Be8Ge8BiP15 [P1] by r²SCAN => magnetic moment 0.00 μB per atom
CsAg [Fm-3m] by r2SCAN+rVV10 => K_0 7 GPa
AlSiS3 [R-3], (0001) surface by r2SCAN+rVV10 => ionization potential 6.28 eV
LaMgNTe [R3m] by HSE06+D3 => average volume per atom 23.1 Å³/atom
FeNi7N [Pmma], (001) slab by r²SCAN (remark: on (001), O next to Ni, H to N) => r2SCAN H2O(g) dissociative chemisorption barrier 0.74 eV, dissociation barrier of adsorbed H2O (r2SCAN) 0.92 eV, energy of the H2O dissociation transition state with the r2SCAN functional 0.74 eV, r2SCAN dissociative adsorption energy of H2O (adjacent fragments) 0.50 eV
WBO4 [I41/amd] by r2SCAN+U => theoretical minimum direct band gap 2.33 eV, theoretical electronic band gap E_g with SOC included 1.91 eV
Al5Si18C20PN4 [Pm], (010) surface by r²SCAN (remark: may be polar) => γ_surf 2.89 J m-2
LaPd3Be2 [P6/mmm], neutral Pd vacancy by r2SCAN with the RPA's correction => Pd vacancy formation energy with RPA correction 2.79 eV
In8Ga3N11 [P21] by r²SCAN => donor level depth E_C − E_D (hydrogenic model) 5.5 meV, a_B* of a hydrogen-like donor 102.0 Å, static dielectric constant for point-charge screening 12.9
KBaZrNbO6 [F-43m] by r²SCAN => r2SCAN-calculated ε_inf 4.84
ScAl3C3 [P63/mmc] by r2SCANh => theoretical minimum direct band gap 2.30 eV, density 3.33 g/cm3, formation energy with respect to competing phases -85 meV atom⁻¹
Ba2Ir3O9 [P-62c] by r²SCAN => E_f -1.47 eV/atom
Cu5C3N [P3m1] by r2SCAN+rVV10 => K_0 224 GPa
TaWB2 [Pmc21] by r²SCAN => magnetic moment 0.00 μB per atom
TiNb4Se10 [Pm] by r2SCAN+rVV10 => exfoliation energy normalised by in-plane area 12.9 meV/Å²
SrAg2GeS4 [P3221], (01-11) slab by r2SCAN+rVV10 => γ_surf 0.58 J m-2